Simulation summary

* Mn7CrCo (Fmm2): MACE-MPA-0 (machine-learned potential) bulk modulus 106 GPa
* Mn3Pd7 (C2/m), (100) surface, 13.6 Å film: r²SCAN (remark: not the ground state) work function 4.36 eV
* TiIrZn2 (F-43m), substitutional Ta on the Ti site (Ta_Ti), on 1 of 8 sublattice sites: GGA-PBEsol density of states within about 0.4 eV of the Fermi level 0.628 states/eV per atom
* K3Cl2I(11-20) (P-3m1), slab thickness = 9.2 Å: LDA ionization potential 5.45 eV
* Zn-kapellasite (H6Cu3ZnO6Cl2): GW (G₀W₀@r2SCAN) theoretical widest gap near the Fermi level 3.705 eV, theoretical gap between filled and empty levels 3.705 eV
* Ag3SbO4 (P4122): HSE06 hole mass (harmonic mean over directions) 2.192 m_e
* Ga3N2P (I-4m2), neutral P vacancy (V_P), pure-element reservoirs, 30-atom supercell: HSE06 (remark: doubtful: it includes the strain energy of another functional's geometry) formation energy 0.86 eV
* VCo8(110) (I4/mmm), slab thickness = 20.9 Å: GGA-PBEsol (remark: doubtful) density of states within about 0.2 eV of the Fermi level 1.217 states/eV per atom, spin polarisation near the Fermi level -60.74 %, largest spin moment on one atom 1.583 μB
* FrNbF6(11-20) (R-3), slab thickness = 8.1 Å: HSE06 ionization potential 11.14 eV
* La2FePdO6(11-20) (R-3), slab thickness = 5.6 Å: HISS (remark: not the ground state) largest spin moment on one atom 3.314 μB
* SnGe5 (P1), substitutional Si on the Sn site (Si_Sn) (site 2 of 2), on 1 of 6 sublattice sites: CAM-B3LYP theoretical widest gap near the Fermi level 2.429 eV, theoretical gap between filled and empty levels 2.429 eV
* WMo9Ge6 (C2), V substituting for Mo (6-fold site), 1 in 18: HSE06 density of states within about 0.4 eV of the Fermi level 0.458 states/eV per atom
* Zr6Al2P (P31m), neutral Al-on-P antisite (Al_P), periodic cell with 54 atoms: MS1 density of states within about 0.4 eV of the Fermi level 1.004 states/eV per atom
* Cd4Se3Te (Pm), substitutional P on the Se site (P_Se) (site 3 of 3), on 1 of 12 sublattice sites: r2SCAN+D3(BJ)-ATM (remark: doubtful: it includes the strain energy of another functional's geometry) substitution energy 2.23 eV
* Cd4Hg3Te7 (Cm), substitutional As on the Te site (As_Te) (site 1 of 7), on 1 of 21 sublattice sites: HSE06 theoretical widest gap near the Fermi level 0.577 eV, theoretical gap between filled and empty levels 0.000 eV
* V4CuAgGa2 (Pm): vdW-DF2 formation energy 0.06 eV per atom